Computed values

PBE run on AgCuAl3 (P3m1), (11-20) surface, 8.5 Å film finished: nearest-neighbor distance averaged over all atoms = 2.550 Å, film thickness t from the outermost nuclear positions = 6.776 Å, minimum nearest-neighbour distance = 2.472 Å
MEAM (force field) run on Pd2Ni3 (Immm) (remark: without LO-TO splitting) finished: maximum zone-center phonon frequency (no LO-TO splitting) = 270 cm^-1
HSE06@PBE run on Sb2Te3 (Pnma), sheet, 2 layers finished: calculated minimum direct band gap = 0.969 eV
PBEsol run on tetragonal germanium oxide (110), 6.3 Å thick film finished: ionization potential (IP) = 8.0 eV
PBEsol run on Mg2CdZn3Se6 (P3m1), V_Mg^0 (site 1 of 2), 36 atoms per supercell (remark: doubtful: the moment doesn't fit the electron count, so bands are partly filled on this k-mesh) finished: net magnetic moment of the simulation cell (spin only) = 0.874 μB, max. atomic spin moment m_s = 0.114 μB
PBEsol run on theta-aluminium oxide (100), 5.8 Å thick film finished: E_vac − E_CBM = 2.9 eV [lab value: Al2O3 (phase not stated): electron affinity = 1 eV]
LDA run on BaZn2As2 (010) (Pnma), 4.2 Å thick film finished: surface energy = 0.8 J/m2
MACE-MPA-0+D3(BJ) (machine-learned potential) run on CsGaS2-mC16 (C2/c), (001) surface, 13.8 Å film finished: surface energy = 0.5 J/m2
r2SCAN run on platinum diselenide, Sb_Se in a sheet, 12.5% Sb doping finished: average DOS within approximately ±0.4 eV of the Fermi level = 0.378 states/eV per atom
PBEsol run on ZrTi2N3 (001) (Immm), 13.8 Å thick film finished: average DOS within approximately ±0.2 eV of the Fermi level = 0.373 states/eV per atom
LDA run on zinc metasilicate (C2/m) (remark: doubtful: it includes the strain energy of another functional's geometry) finished: ΔH_f = -2.6 eV per atom [lab value: ZnSiO3 (phase not stated): formation enthalpy = -1260 kJ/mol (298 K)]
r2SCAN+SOC run on Nb3S4 (0001) (P63/m), 8.4 Å thick film finished: average DOS within approximately ±0.2 eV of the Fermi level = 0.625 states/eV per atom
PBE run on ordered Ge0.25Si0.75 (Pmn21) (remark: doubtful: it includes the strain energy of another functional's geometry) finished: ΔH_f = 0.0 eV per atom
LDA run on cubic Laves phase HfZn2, B_i^0, 24 atoms per supercell finished: average DOS within approximately ±0.4 eV of the Fermi level = 0.754 states/eV per atom
LDA run on NbOBrI (C2) (remark: doubtful) finished: effective mass of electrons = 0.57 mₑ
PBE run on YLuN2 (P4/mmm), (110) surface, 7.1 Å film finished: E_vac − E_CBM = 2.8 eV
r2SCAN run on Ti3Ta3Ru4Cu2 (P-3m1) finished: lattice parameter a = 4.376 Å, length of lattice vector c = 10.80 Å
PBEsol run on Cd2HgSeTe2 (P3m1) finished: calculated HOMO-LUMO gap = 0.000 eV
LDA run on VMoN2 (P-3m1) (remark: doubtful: it includes the strain energy of another functional's geometry) finished: ΔH_f = -1.4 eV per atom
HSE06 run on SnGeTe2 (Cm), (010) surface, 8.6 Å film finished: E_vac − E_CBM = 3.9 eV
PBE run on hcp zinc (P63/mmc) finished: lattice parameter a = 2.625 Å, length of lattice vector c = 5.094 Å [lab value: a = 2.66, c = 4.94 Å (hcp, 298 K)]
LDA run on ordered Sn0.25Ge0.75 (10-10) (P-3m1), H-passivated thin film, t = 7.2 Å (remark: doubtful: it includes the strain energy of another functional's geometry) finished: surface energy referenced to the bulk and molecular H2 = 0.170 J/m2
PBEsol run on CdZn4Se3Te2 (R3m) finished: B_0 = 54 GPa
PBE run on CSi7 (P3m1), (11-20) surface, 9.1 Å film (remark: doubtful: it includes the strain energy of another functional's geometry) finished: surface energy = 0.7 J/m2
HSE06@PBE run on silver tetrachloroaluminate (C2/m), two-dimensional crystal, 3-layer finished: calculated minimum direct band gap = 4.710 eV
PBE run on hexagonal La2O2S (P-3m1), (11-20) surface, 10.2 Å film finished: E_vac − E_CBM = 1.7 eV
PBE run on AuCuSn2 (P-3m1) finished: elastic constant C13 = 52.11 GPa, elastic constant C33 = 143.5 GPa, elastic constant C44 = 35.10 GPa
LDA run on cobalt, (0001) surface slab, ~10 Å thick, outermost Co replaced by Cu finished: average DOS within approximately ±0.2 eV of the Fermi level = 0.868 states/eV per atom, spin polarization near E_F = -53.44 %, max. atomic spin moment m_s = 1.526 μB
LDA run on ZrGe2O6 (C222) (remark: doubtful) finished: directionally averaged hole effective mass (harmonic mean) = 2.857 mₑ
EAM (force field) run on PdPtCu6 (Fm-3m) finished: Voigt–Reuss–Hill shear modulus = 43.84 GPa, E_VRH = 118.2 GPa, maximum phonon frequency at Γ (simulation cell) = 278.8 cm^-1, energy of mixing ΔE_mix (reference states: PtCu3 and PdCu3, both in space group Pm-3m) = 18.42 meV atom⁻¹
PBEsol run on Nb2WMo2 (C2/m), (100) surface, 19.5 Å film finished: nearest-neighbor distance averaged over all atoms = 2.679 Å, film thickness t from the outermost nuclear positions = 17.93 Å, minimum nearest-neighbour distance = 2.580 Å
PBE+D4 run on rock-salt InN (Fm-3m), neutral In vacancy, 32-atom cell (remark: doubtful) finished: average DOS within approximately ±0.4 eV of the Fermi level = 0.384 states/eV per atom